Simulation summary

Compound	Symmetry	Functional	Effective hole mass parallel to b [m_0]	m*h,a [m_0]	Hole effective mass along [001] [m_0]
gallium oxychloride	Pmmn	r²SCAN+rVV10	1.2	1.6	7.0